compound & case & method & remark & result \\
\hline
V_O + H near the interface of o-Hf0.5Zr0.5O2(100) on amorphous SiO2 & 1.9 Å into the amorphous SiO2 from interface 1 & HSE06 hybrid DFT & one site in one model & net spin moment (charge state -1) 0.00 μB; length of the H atom's shortest bond, to Si (charge state -1) 1.510 Å; intrinsic atomic orbital (IAO) charge of the H atom (charge state -1) -0.15 e \\
rutile GeO2 (P42/mnm) with Ta at 2.08% of the Ge positions and a dopant density of 7.5 × 10²⁰ /cm³ & periodic array of neutral dopants, at the undoped r2SCAN lattice, no spin-orbit coupling & r2SCAN meta-GGA & not checked against measurements; dopant states pin the Fermi level, so the carrier count is an estimate & Fermi level above the conduction band edge (undoped host with as many electrons in rigid bands) 0.427 eV; density of states at the Fermi level (undoped host with as many electrons in rigid bands) 7.9e+20 per eV per cm³ \\
freestanding (100)-oriented ZrO2 thin film 6 cation layers thick, cut from the ferroelectric orthorhombic Pca2_1 phase & polar axis c, 1×2 cell, bare, doped with 1 Zn for Zr and 1 O vacancy per 51 Å² cell, dopants in the middle layers & one-shot HSE06 on r2SCAN+rVV10 orbitals and geometries & not checked against measurements; the doped film is only metastable; includes a rearrangement of a face & solution energy (taking up wurtzite ZnO and giving off monoclinic ZrO2) 1.612 eV per Zn \\
a-Ga-Zn-O (cation ratio Ga:Zn = 1:1) & Ga atom (bonded to 4 O; 3.65 Å from the defect) at an O vacancy (charge 0; the missing O was bonded to 2 Ga and 1 Zn; nearest metals Ga at 1.5 Å, Ga at 1.6 Å, Zn at 2.3 Å, Zn at 3.3 Å and Ga at 3.6 Å) & LAK on r2SCAN geometries & such values missed their lab check; a learned potential made the glass & quadrupole coupling C_Q of ⁷¹Ga 16.0 MHz \\
boundary diffusion of Ir in hcp Ru along the (10-11)[1-210] symmetric tilt boundary & - & r2SCAN meta-GGA & this method missed its lab check & energy of the substitutional Ir above the most stable state of Ir there 0.00 eV; energy of the pair of substitutional Ir and a vacancy on Ru sites above the most stable state of Ir there 1.88 eV \\
oxidation of SiF3-H at its Si-H bond by NH3-containing aqueous H2O2 & 3 further explicit waters, etchant at 1 mol/L, its parts already together, multistep oxidation & PBE0-D3(BJ)/SMD//B3LYP-D4 & this method missed its lab check; no saddle was found, so a constrained structure stands in for it & Gibbs energy of the first transition state relative to the separated reactants (Si-O forms and H transfer, 25 °C) 34.4 kJ/mol \\
additional O adatom on Mo(321) already carrying 13.2 O atoms/nm² & 1.67 nm² cell & rev-vdW-DF2 & this method missed its lab check on clean surfaces; the layer rearranges into a lower form than its reference; the clean surface's cell may differ in width & change in adsorption energy from the clean surface (positive if weaker) -0.07 eV \\
aqueous-phase scission of the silicon–oxygen bond in Si(OH)2F-OSiH3 (a molecular model for SiO2) by the F⁻ ion & 4 further explicit waters, etchant at 1 mol/L, associative path & r2SCAN-D4/SMD//B3LYP-D4 & this method missed its lab check & Gibbs energy of the reactant complex relative to the separated reactants (25 °C) -10.0 kJ/mol; Gibbs energy of the first transition state relative to the separated reactants (Si-F forms, 25 °C) 10.1 kJ/mol; Gibbs energy of the intermediate relative to the separated reactants (adduct, 25 °C) -7.1 kJ/mol; Gibbs energy of the second transition state relative to the separated reactants (Si-O breaks, 25 °C) 44.6 kJ/mol; Gibbs energy of the product complex relative to the separated reactants (25 °C) 10.0 kJ/mol \\
α-cristobalite SiO2(101) with 4.9 single silanols per nm² & reaction O-SiH2(OH)* + H2O → O-SiH(OH)2* + H2 (co-reactant's ligand exchange; following O-H* + SiH2(NEt2)2 → O-SiH2(NEt2)* + HNEt2 and then O-SiH2(NEt2)* + H2O → O-SiH2(OH)* + HNEt2; the grafted Si is bonded to one O of the surface), 1.63 nm² cell & r2SCAN+rVV10 & - & zero-point correction to the activation barrier (from the adsorbed state) -0.13 eV; zero-point correction to the transition-state energy (relative to the separated reactants) -0.02 eV; zero-point correction to the adsorption energy before reaction 0.11 eV; zero-point correction to the reaction energy (from the separated reactants to the separated products) -0.12 eV \\
wurtzite GaN & Li–P complex (Li_i–P_N), charge +1, atom: Li with 3 N at 1.98 to 1.99 Å, 6 Ga at 2.34 to 2.45 Å and 1 P at 2.54 Å, part of the defect & r2SCAN ΔSCF & such values missed their lab check, which had only other elements & core-level Li 1s binding-energy shift (relative to Li on Ga's site at charge -2) 3.85 eV; initial-state part of the Li 1s shift (relative to Li on Ga's site at charge -2) 4.34 eV; final-state (screening) part of the Li 1s shift (relative to Li on Ga's site at charge -2) -0.49 eV \\
diamond-cubic Ge & O–Ga complex (O_i–Ga_Ge), at the measured lattice, charge -1, C1 but nearly Cs symmetry & GGA-PBEsol & - & mean distance from O to 2 Ge neighbours (for the defect's O, 64-site cell, one k-point) 1.795 Å \\
a shorted capacitor of wurtzite Al0.67Sc0.33N (0001) between Pt(111) electrodes & 8 cation planes thick, ordered alloy with zigzag chains of the rarer cation, fcc Pt strained to fit the film, abrupt single-domain model, with W in place of the metal of the electrode's first plane at its top interface, polarized away from the top interface & LDA on r2SCAN+rVV10 geometries & not checked against measurements & out-of-plane electric field in the film (negative if it opposes the polarization) 8.2 MV/cm \\